Simulation summary

| formula | space group | functional | remark | ΔHf [eV atom⁻¹] |
|---|---|---|---|---|
| Al3Ga3As2Sb4 | P3m1 | r²SCAN+D4 | doubtful: it includes the strain energy of another functional's geometry | -0.25 |